Calculated properties

We ran LDA on tetragonal CsRbGeCl4 (space group I4mm) and found that its V/N is 30 Å³/atom.
We ran r2SCAN on monoclinic Ca4Mg4SeSTe6 (space group Pm) and found that its density is 3.441 g/cc, its mean NN distance is 2.685 Å, its cell parameter a is 6.478 Å, its unit cell dimension b is 9.744 Å, its cell parameter along the c axis is 8.670 Å and its lattice parameter β (conventional cell) is 90.24 degrees.
We ran GW (G₀W₀@r2SCAN) on Ga2AlPAs2 (space group P3m1) (-0.75% biaxial strain in the (0001) plane) and found that its theoretical energy band gap is 1.9 eV.
We ran PET-OMat-S (machine-learned potential) on RbZnAs (space group P-6m2) (remark: without LO-TO splitting) and found that its highest phonon wavenumber at q = 0 (without LO–TO splitting) is 219 1/cm.
When HfSnSe4 (space group P2/m) is calculated with r2SCAN, the density of states within about 0.2 eV of the Fermi energy is 0.156 states/eV per atom.
We ran r2SCAN on monoclinic SrCa5O6 (space group C2/m) (-1% biaxial strain parallel to (001)) and found that its cell parameter a is 5.894 Å, its unit cell dimension b is 10.21 Å, its cell parameter along the c axis is 5.974 Å, its density is 3.756 g/cc, its mean NN distance is 2.368 Å and its d_min(Sr–first shell) is 2.483 Å.
We ran r2SCAN on trigonal K3Ta2AsO9 (space group P-3m1) and found that its wavenumber of the lowest-lying optical phonon at the Brillouin zone centre (negative if imaginary) is 161.1 1/cm, its orientationally averaged electronic relative permittivity ε_r,∞ is 4.672, its n_∞ (orientational average) is 2.162 and its birefringence n_∥ − n_⊥ relative to the optic axis is -0.004.
When rhombohedral CsInS2 (space group R-3m) is calculated with RPA@r2SCAN, the ΔH_f is -1.2 eV atom⁻¹.
When trigonal Al2TaC3 (space group P-3m1) ((10-10) plane strained biaxially by +2%, remaining dimensions unchanged) is calculated with HSE06 (remark: without LO-TO splitting), the highest phonon wavenumber at q = 0 (without LO–TO splitting) is 682 1/cm.
We ran r2SCAN on orthorhombic YScGe2 (space group Amm2) and found that its V/N is 21 Å³/atom.
When TaMoRh6 (space group P-6m2) is calculated with PBEsol+SOC, the density of states within about 0.2 eV of the Fermi energy is 0.722 states/eV per atom.
When trigonal LiIrSe2 (space group P-3m1) is calculated with LDA (remark: without LO-TO splitting), the highest phonon wavenumber at q = 0 (without LO–TO splitting) is 340 1/cm.
We ran HSE06 on tetragonal LaFeGa5 (space group P4/mmm) (lattice parameters set to ScFeGa5 values) (remark: without LO-TO splitting) and found that its highest phonon wavenumber at q = 0 (without LO–TO splitting) is 320 1/cm.
When Zn2GaAl (space group C2/m) is calculated with r2SCAN (remark: doubtful), the cell parameter along the c axis is 4.801 Å.
We ran LDA (VWN) on orthorhombic Pt2CuLi (space group Pmmm) (lattice parameters set to Pt2CuZn values) and found that its density of states within about 0.2 eV of the Fermi energy is 0.824 states/eV per atom and its mean Fermi speed is 3.614 10⁵ m/s.
We ran HSE06 on tetragonal Rh3In (space group I4/mmm) and found that its density of states within about 0.2 eV of the Fermi energy is 0.417 states/eV per atom and its mean Fermi speed is 3.196 10⁵ m/s.